Simulation summary

r²SCAN gives Au1 Fe6 Ga1 (space group R-3m) a formation energy of 0.03 eV per atom.
GGA-PBE gives silver hexachloroplatinate (Ag2PtCl6) (space group P-31m) a formation energy of -0.47 eV per atom. Experimentally, Ag2PtCl6 (Fm-3m) has a formation enthalpy of -527 kJ/mol (single crystal, 298 K).
r²SCAN gives C1 Co4 Mn3 Si1 (space group Pmmm) a formation energy of -0.19 eV per atom.
r²SCAN predicts that Li2 O7 Pd3 (space group P-3c1) has a formation energy of -0.90 eV per atom.
GGA-PBE predicts that Al3 Ni5 (space group Cmmm) has a formation energy of -0.56 eV per atom.
r2SCAN+rVV10 gives Ca1 H6 Li2 Sr1 (space group R32) a formation energy of -0.60 eV per atom.
r2SCAN+rVV10 gives Se2 Tl1 Y1 (space group P6_3/mmc) a formation energy of -1.60 eV per atom.
HSEsol gives BiCuSCl2 (space group Cmcm) a formation energy of -0.71 eV per atom.
r²SCAN gives Cu5 Na2 S5 (space group P-6m2) a formation energy of -0.56 eV per atom.
r²SCAN gives Li7Ag5Se6 (space group C2) a formation energy of -0.87 eV per atom.
HSEsol predicts that In2 Rb1 Te4 Tl1 (space group I422) has a formation energy of -0.64 eV per atom.
r2SCAN+rVV10 gives C1 Lu2 Se1 (space group P6_3/mmc) a formation energy of -1.43 eV per atom.